* hexagonal SnIn4Sr (P6/mmm): DFT-r2SCAN bare Drude plasma energy 5.77 eV, minimum principal-axis bare plasma energy ħω_p,min 3.94 eV, lowest plasmon frequency 11.27 eV, plasmonic quality factor −ε1/ε2 at 633 nm 1.1, solar absorptance αs (opaque) 21 %, visible light transmittance of a 10 nm film 16 %
* tetragonal ZrSc2LaO (P4/mmm): DFT-r2SCAN bare Drude plasma energy 3.44 eV, minimum principal-axis bare plasma energy ħω_p,min 3.07 eV, lowest plasmon frequency 8.52 eV, plasmonic quality factor −ε1/ε2 at 633 nm 0.26, solar absorptance αs (opaque) 38 %, visible light transmittance of a 10 nm film 25 %
* ZrTiAl (P63/mmc): DFT-r2SCAN bare Drude plasma energy 3.72 eV, minimum principal-axis bare plasma energy ħω_p,min 3.24 eV, lowest plasmon frequency 16.16 eV, solar absorptance αs (opaque) 45 %, visible light transmittance of a 10 nm film 22 %, bandwidth of hyperbolic dispersion 0.00 eV
* orthorhombic Ni5SrP2 (Immm): DFT-r2SCAN bare Drude plasma energy 3.16 eV, minimum principal-axis bare plasma energy ħω_p,min 2.73 eV, lowest plasmon frequency 16.59 eV, plasmonic quality factor −ε1/ε2 at 633 nm 0.22, solar absorptance αs (opaque) 43 %, visible light transmittance of a 10 nm film 33 %
* hexagonal Ga3CuLa3Ge2 (P-62m): DFT-r2SCAN bare Drude plasma energy 2.84 eV, minimum principal-axis bare plasma energy ħω_p,min 2.76 eV, lowest plasmon frequency 13.57 eV, solar absorptance αs (opaque) 41 %, visible light transmittance of a 10 nm film 16 %, bandwidth of hyperbolic dispersion 0.00 eV
* monoclinic SnGaAu3 (C2/m): DFT-r2SCAN bare Drude plasma energy 5.81 eV, minimum principal-axis bare plasma energy ħω_p,min 5.44 eV, lowest plasmon frequency 10.09 eV, plasmonic quality factor −ε1/ε2 at 633 nm 0.97, solar absorptance αs (opaque) 22 %, visible light transmittance of a 10 nm film 19 %
* orthorhombic In2LaSb2 (Cmcm): r2SCAN+rVV10 bare Drude plasma energy 4.37 eV, minimum principal-axis bare plasma energy ħω_p,min 1.28 eV, lowest plasmon frequency 12.81 eV, solar absorptance αs (opaque) 36 %, visible light transmittance of a 10 nm film 16 %, bandwidth of hyperbolic dispersion 0.14 eV
* tetragonal Al2GaFe5 (I4/mmm): DFT-r2SCAN bare Drude plasma energy 4.86 eV, minimum principal-axis bare plasma energy ħω_p,min 4.69 eV, lowest plasmon frequency 18.33 eV, plasmonic quality factor −ε1/ε2 at 633 nm 0.11, solar absorptance αs (opaque) 40 %, visible light transmittance of a 10 nm film 28 %
* monoclinic Pd3IrZr4 (Pm): DFT-r2SCAN bare Drude plasma energy 2.88 eV, minimum principal-axis bare plasma energy ħω_p,min 2.66 eV, lowest plasmon frequency 14.38 eV, solar absorptance αs (opaque) 45 %, visible light transmittance of a 10 nm film 26 %, bandwidth of hyperbolic dispersion 0.00 eV
* orthorhombic PtPd6W (Amm2): DFT-r2SCAN bare Drude plasma energy 3.09 eV, minimum principal-axis bare plasma energy ħω_p,min 2.46 eV, lowest plasmon frequency 23.84 eV, plasmonic quality factor −ε1/ε2 at 633 nm 0.13, solar absorptance αs (opaque) 32 %, visible light transmittance of a 10 nm film 14 %
* SrMg9Pt2 (I41/amd): DFT-r2SCAN bare Drude plasma energy 3.44 eV, minimum principal-axis bare plasma energy ħω_p,min 3.18 eV, lowest plasmon frequency 10.83 eV, plasmonic quality factor −ε1/ε2 at 633 nm 1.1, solar absorptance αs (opaque) 25 %, visible light transmittance of a 10 nm film 31 %
* Hf3TaB4 (Pm): DFT-r2SCAN bare Drude plasma energy 4.66 eV, minimum principal-axis bare plasma energy ħω_p,min 3.48 eV, lowest plasmon frequency 21.18 eV, solar absorptance αs (opaque) 50 %, visible light transmittance of a 10 nm film 26 %, bandwidth of hyperbolic dispersion 0.00 eV